When triclinic Sr(NO2)2 (space group P1) is calculated with DFT-r2SCAN, the net magnetization is 0.00 μB per atom.
We ran r2SCAN+D4 on monoclinic C5H5NBrCl (space group P21/m) and found that its net magnetization is 0.00 μB per atom.
We ran DFT-PBE on trigonal BaLaRh (space group P-3m1) and found that its net magnetization is 0.00 μB per atom.
We ran DFT-r2SCAN on Cu2CdO2 (space group I41/amd) and found that its net magnetization is 0.00 μB per atom.
We ran DFT-r2SCAN on tetragonal Eu5Nb4SbO20 (space group I41/a) (remark: the magnetic order is undecided) and found that its net magnetization is 0.00 μB per atom.
When trigonal Li3La3Zn2Ge4 (space group P-3m1) is calculated with DFT-r2SCAN, the net magnetization is 0.00 μB per atom.
When monoclinic Pa2VO6 (space group C2/c) is calculated with r2SCAN+rVV10, the net magnetization is 0.33 μB per atom.
When tetragonal Ta2ZnGa2Al3 (space group P-4m2) is calculated with DFT-r2SCAN, the net magnetization is 0.00 μB per atom.